We ran RPBE ΔSCF on r²SCAN+rVV10 geometries on an O atom (bonded to C, and to Cu of the surface) of intact adsorbed benzaldehyde on pristine Cu(111) (1.14 nm⁻² coverage) (remark: its lab check passed, but had no case like this) and found that its E$_{B}$(O 1s) (E$_{F}$ = 0, calibrated to one experimental line) is 530.29 eV.
We ran rev-vdW-DF2 on SiH2I2 adsorbed on W(110), with half a layer of O in threefold hollows (2×1) (coverage 0.88 per nm², reacted: split into SiH2I (on W) and I (on W), 1 I-Si bond opened) (remark: not checked against measurements; other products may be lower) and found that its reaction energy for chemisorption from the gas, with reaction at the surface (negative = exothermic) is -2.28 eV.
We ran transition-state theory on HSE06-D3(BJ)//r²SCAN+rVV10 on the etch step CH2F2(g) → CH2F (on 1 Mg and 1 O) + F (on 1 Mg) (CH2F2 breaking its C-F bond) on bare MgO(100) (1.41 nm² cell) (remark: not checked against measurements) and found that its decadic logarithm of the barrier-crossing frequency per vacant site in s⁻¹ from the gas at 1 Torr and 25 °C is -35.7, its decadic logarithm of the barrier-crossing frequency per vacant site in s⁻¹ from the gas at 1 Torr and 250 °C is -19.6, its decadic logarithm of the barrier-crossing frequency per vacant site in s⁻¹ from the gas at 1 Torr and 600 °C is -10.8, its log₁₀ of the surface reaction rate constant k (s⁻¹) from the adsorbed state at 25 °C is -30.4, its log₁₀ of the surface reaction rate constant k (s⁻¹) from the adsorbed state at 250 °C is -12.1 and its log₁₀ of the surface reaction rate constant k (s⁻¹) from the adsorbed state at 600 °C is -2.3.
We ran scalar-relativistic LDA on a single gas-phase pair of neutral Cl and Mo atoms (lowest-lying state found, central collision (b = 0), energy in the centre-of-mass frame) (remark: not checked against measurements) and found that its closest-approach distance at 1 eV is 1.682 Å, its closest-approach distance at 3 eV is 1.624 Å, its closest-approach distance at 10 eV is 1.482 Å, its closest-approach distance at 30 eV is 1.282 Å, its closest-approach distance at 100 eV is 1.023 Å and its closest-approach distance at 300 eV is 0.792 Å.